First-principles data

HSE06 gives Sb substituting for Pb (site 7 of 9) in Pb5Ge3O11 (P3) (1 in 15) a theoretical max. energy gap near E_F of 2.662 eV, a theoretical energy of the lowest unoccupied state relative to the highest occupied state of 0.561 eV, a net μ_spin per cell of 1 Bohr magnetons and a maximum spin magnetic moment on a single atom of 0.061 Bohr magnetons. As measured, undoped Pb5Ge3O11 (P3) has a band gap of 3.2 eV (single crystal, approximate).
OFR2 predicts that In substituting for Pb in β-LiPb (Pm-3m) (1 in 16) (remark: doubtful: it includes the strain energy of another functional's geometry) has a ΔE_sub of 0.04 eV.